First-principles data

TM gives Sn$_2$PdNiO$_8$ (Imm2) (remark: doubtful: the average over energy may be far from the value at the Fermi level itself, and can even change the other way) a N(E) within ~0.4 eV of E$_F$ of 0.287 states/eV per atom. r²SCAN gives BiLa$_4$Mg$_4$Sb$_3$O$_2$ (Amm2) a N(E) within ~0.4 eV of E$_F$ of 0.438 states/eV per atom, a Hill-averaged shear modulus G$_H$ of 41.47 GPa, a Young's modulus (Voigt–Reuss–Hill average) of 103.9 GPa, a Poisson's ratio (Voigt–Reuss–Hill average) of 0.253, a longitudinal wave velocity of the polycrystalline aggregate of 4.463 km/s and an isotropic aggregate V$_S$ of 2.567 km/s. HSE06+D3(BJ) predicts that ordered TiSe$_{1.5}$Te$_{0.5}$ (P$\bar{6}$m2) (uniaxial [0001] strain of +1.2%) has a N(E) within ~0.4 eV of E$_F$ of 0.275 states/eV per atom. GGA-PBEsol predicts that MoLuO$_4$ (I4$_1$/amd) has a N(E) within ~0.4 eV of E$_F$ of 0.515 states/eV per atom, a spin polarisation near the Fermi level of 63.40 % and a highest spin magnetic moment among all atomic sites of 0.365 Bohr magnetons. HSE gives CmPd$_3$ (Pm$\bar{3}$m) (uniaxial [110] strain of +3%) a N(E) within ~0.4 eV of E$_F$ of 0.232 states/eV per atom and a highest spin magnetic moment among all atomic sites of 6.800 Bohr magnetons. PBEsol+SOC predicts that Ta2CrFe (Fm-3m) has a N(E) within ~0.4 eV of E$_F$ of 0.699 states/eV per atom. r2SCAN+D3(BJ) gives Ca3Fe2O5Br2 (I4/mmm) a N(E) within ~0.4 eV of E$_F$ of 0.190 states/eV per atom, a spin polarisation near the Fermi level of -55.51 % and a highest spin magnetic moment among all atomic sites of 3.942 Bohr magnetons. GGA-PBEsol predicts that Ta2NbW5 (Fmm2) has a N(E) within ~0.4 eV of E$_F$ of 0.518 states/eV per atom and an energy relative to the ordered I4/mmm structure of 6.447 meV per atom. MGGAC gives V$_2$MnS$_2$Se$_2$ (C2/m) (FM configuration) a N(E) within ~0.4 eV of E$_F$ of 0.544 states/eV per atom, a spin polarisation near the Fermi level of 20.19 % and a highest spin magnetic moment among all atomic sites of 3.743 Bohr magnetons. GGA-PBEsol predicts that C2MoN4RuTa4 (Cm) (+0.5% isotropic strain within the (001) plane) has a N(E) within ~0.4 eV of E$_F$ of 0.436 states/eV per atom, an energy difference ΔE with respect to the unstrained lattice of 0.745 meV per atom and a direction-averaged in-plane stress σ$_{ip}$ (positive for tension) of 2.317 GPa. GGA-PBEsol gives Ti$_2$WZr$_2$C$_5$ (R$\bar{3}$m) (R$\bar{3}$m-ordered, unlike-pair fraction 25%) a N(E) within ~0.4 eV of E$_F$ of 0.258 states/eV per atom, a Hill-averaged shear modulus G$_H$ of 193.9 GPa, a Young's modulus (Voigt–Reuss–Hill average) of 470.8 GPa, an elastic stiffness constant C$_{11}$ of 525.4 GPa, an elastic stiffness constant C$_{12}$ of 134.1 GPa and an elastic stiffness constant C$_{13}$ of 161.0 GPa. r2SCAN+rVV10 gives Y$_2$BaSe$_3$ (P$\bar{3}$m1) (ordered P$\bar{3}$m1 structure) a N(E) within ~0.4 eV of E$_F$ of 0.391 states/eV per atom. GGA-PBEsol gives GaTlIr$_2$Fe$_2$Hf$_2$ (P$\bar{4}$m2) a N(E) within ~0.4 eV of E$_F$ of 0.459 states/eV per atom. vdW-DF2 gives D024 TiPt3 (P63/mmc) (+2.25% shear strain between [0001] and [11-20]) a N(E) within ~0.4 eV of E$_F$ of 0.618 states/eV per atom. optB86b-vdW gives In$_8$IrCu$_3$ (Pm$\bar{3}$m) (remark: doubtful) a N(E) within ~0.4 eV of E$_F$ of 0.402 states/eV per atom. r2SCAN-L predicts that ordered InSb$_{0.5}$As$_{0.5}$ (P$\bar{6}$m2) (P = 4 GPa) has a N(E) within ~0.4 eV of E$_F$ of 0.417 states/eV per atom. HSE gives Y2Co6Al3B (P-6m2) (on the lattice of Y2Ir6Al3B) a N(E) within ~0.4 eV of E$_F$ of 0.328 states/eV per atom, a spin polarisation near the Fermi level of 39.28 % and a highest spin magnetic moment among all atomic sites of 1.847 Bohr magnetons. MN15-L gives NiZn$_2$Ag$_3$Na$_3$O$_6$ (P31m) (remark: doubtful: the average over energy may be far from the value at the Fermi level itself, and can even change the other way) a N(E) within ~0.4 eV of E$_F$ of 0.184 states/eV per atom. GGA-PBEsol gives Fe$_4$Se$_5$ (Cmcm) (remark: not the ground state) a N(E) within ~0.4 eV of E$_F$ of 1.023 states/eV per atom, a spin polarisation near the Fermi level of -36.64 % and a highest spin magnetic moment among all atomic sites of 2.264 Bohr magnetons. r²SCAN gives FeSi5 (I4/mcm) (-2% biaxial strain in the (001) plane) a N(E) within ~0.4 eV of E$_F$ of 0.455 states/eV per atom, an energy difference ΔE with respect to the unstrained lattice of 11.03 meV per atom and a direction-averaged in-plane stress σ$_{ip}$ (positive for tension) of -7.143 GPa. GGA-PBEsol predicts that Nb3NiO8 (Cm) has a N(E) within ~0.4 eV of E$_F$ of 0.290 states/eV per atom, a spin polarisation near the Fermi level of -46.76 %, a Hill-averaged shear modulus G$_H$ of 54.33 GPa, a Young's modulus (Voigt–Reuss–Hill average) of 145.9 GPa, a highest spin magnetic moment among all atomic sites of 1.481 Bohr magnetons and a Poisson's ratio (Voigt–Reuss–Hill average) of 0.343. r²SCAN gives Hf2NiCu3AlGa (P3m1) (+0.75% biaxial strain in the (0001) plane) a N(E) within ~0.4 eV of E$_F$ of 0.391 states/eV per atom, an energy difference ΔE with respect to the unstrained lattice of 1.457 meV per atom and a direction-averaged in-plane stress σ$_{ip}$ (positive for tension) of 2.307 GPa. SCAN predicts that TaGe$_2$ (Pnma) has a N(E) within ~0.4 eV of E$_F$ of 0.450 states/eV per atom. GGA-PBEsol gives Co$_3$W (R$\bar{3}$m) a N(E) within ~0.4 eV of E$_F$ of 0.833 states/eV per atom, a spin polarisation near the Fermi level of -5.27 % and a highest spin magnetic moment among all atomic sites of 0.261 Bohr magnetons.